First-principles data

Si diffusion along the coherent interface of W(001) with TiN(001), coincidence-site match of 1:1 surface cells, θ = 0°, TiN strain 5.9%, 5.9% by RPBE (remark: the same calculation in r2SCAN missed its lab check; an idealized interface) → energy of the substitutional Si above the most stable state of Si there 0.00 eV, energy of the pair of substitutional Si and a vacancy on W sites above the most stable state of Si there 2.76 eV
Si diffusion along the (10-12)[1-210] symmetric tilt grain boundary in hcp Ru by RPBE (remark: the same calculation in r2SCAN missed its lab check) → energy of the substitutional Si above the most stable state of Si there 0.00 eV, energy of the pair of substitutional Si and a vacancy on Ru sites above the most stable state of Si there 1.15 eV, energy of the Si interstitial or interstitialcy above the most stable state of Si there 2.61 eV